HfO$_4$Zr (Pc, no. 7), silver-on-hafnium substitution (Ag$_\text{Hf}$), ordered alloy, lowest-energy configuration for each charge state by r2SCAN (remark: not checked against measurements) → (-2/-3) level relative to the valence band maximum 2.23 eV, pressure derivative of the (-2/-3) level position above the valence-band maximum 40 meV/GPa, ∂(E$_{CBM}$ − ε(-2/-3))/∂P -27 meV/GPa
Si(Hf) substitutional point defect at the 180° domain wall with (100) wall plane in FE orthorhombic Pca2_1 HfO$_2$, tetragonal mode preserved across the wall, polar layers in registry, charge state 0, defect at (0.5, 0, 0.5) in the nonpolar parent cell, one defect per 51 Å² of wall, wall motion with O remaining inside its cation tetrahedron by r²SCAN on r²SCAN+rVV10 geometries (remark: not checked against measurements; the wall slides freely from some places; the fixed cell favours places midway through a step; depends on the cell's width; a well on the path isn't counted) → overall DW propagation barrier across the defect site (easier direction) 1.594 eV, overall DW propagation barrier across the defect site (harder direction) 1.594 eV